{"formula": "3C-GaP", "case": "sodium in an interstitial position (Naᵢ), in the lowest form on its migration path", "xc": "r²SCAN", "remark": "a rival form or path lies close; not checked against measurements", "trace of the relaxation volume tensor for q = +1, EF at the VBM [Å^3]": 15.7, "ΔV_rel (q = +1, EF = EC) [Å^3]": 12.6}
{"formula": "Ge", "sg": "No. 227", "case": "Ge-site P at the (111) ESF, charge +1", "xc": "r²SCAN (VASP)", "Bader charge of P at the site nearest the fault plane [e]": -0.6, "minimum P–Ge separation for the site nearest the fault plane [angstrom]": 2.427, "off-site shift Δr(P) at the site closest to the fault [angstrom]": 0.00, "Q_Bader(P), far from the fault [e]": -0.6, "shortest P–Ge bond length far from the fault [angstrom]": 2.431, "off-center displacement of P far from the fault [angstrom]": 0.00}
{"formula": "gaseous triaz", "case": "name: the neutral radical of the 1,3-diisopropyltriazenido ligand", "xc": "ωB97M-V//ωB97X-D3(BJ)", "remark": "not checked against measurements", "ionization energy without geometry relaxation [eV]": 8.14, "VEA [eV]": 1.26, "vertical photodetachment energy of the anion [eV]": 2.26}
{"formula": "gas-phase reaction SnMe2(OMe)2 → SnMe2(OMe) + OMe", "xc": "a collision-limit estimate on ωB97M-V//PBE0-D3(BJ)", "remark": "not checked against measurements", "upper limit of log10 k∞ (k∞ in s⁻¹) at 200 °C": -17.6, "upper limit of log10 k∞ (k∞ in s⁻¹) at 300 °C": -11.2, "upper limit of log10 k∞ (k∞ in s⁻¹) at 400 °C": -6.7}
{"formula": "C", "sg": "No. 227", "case": "under a constant hydrostatic tension of 2 GPa, in shear on (111) along [11-2], other stresses relaxed, stress and strain counted from the hydrostatic state", "xc": "r²SCAN", "remark": "on a k-mesh that may miss the band edges", "calculated bandgap under a shear strain of 0% [eV]": 4.35, "calculated bandgap under a shear strain of 1.4% [eV]": 4.07, "calculated bandgap under a shear strain of 3.5% [eV]": 3.63, "calculated bandgap under a shear strain of 7% [eV]": 2.87, "calculated bandgap under a shear strain of 10.5% [eV]": 2.10, "calculated bandgap under a shear strain of 14% [eV]": 1.29}
{"formula": "gaseous ScCl2(SMe)", "case": "name: dichloro(methanethiolato)scandium", "xc": "ωB97M-V without VV10//ωB97X-D3(BJ)", "remark": "not checked against measurements", "isotropic static electronic polarizability [Å^3]": 14.6}
{"formula": "Si DB backed by three O atoms near the Si₀.₇₅Ge₀.₂₅(001)/SiO₂ interface, Si₀.₇₅Ge₀.₂₅ strained to Si", "case": "3.6 Å into the amorphous SiO2 from interface 2, total charge 0, reaction: Si• + H2 → Si-H + H", "xc": "LC-ωPBE", "remark": "one path at one site in one model; the same calculation in HSE06 missed its lab check", "relative energy of the initial state (zero: separated neutral dangling bond and H₂ gas molecule) [eV]": 0.02, "TS energy referenced to the separated reactants, neutral dangling bond and gas-phase H₂ [eV]": 0.56, "E(separated products) − E(separated reactants) [eV]": 0.26}
{"formula": "bare α-Al2O3(0001)", "case": "C atom (in C4H10AlO; bonded to H, O and 2 C) of reacted AlMe2(OiPr) (split into C4H10AlO (on Al and O) and CH3 (on Al)), coverage 0.73 per nm²", "xc": "PBEsol ΔSCF on r²SCAN+rVV10 geometries", "remark": "not checked against measurements; other products may be lower", "C 1s XPS chemical shift vs. C bonded to H, O and 2 C in gaseous dimethylaluminium isopropoxide [eV]": 0.16}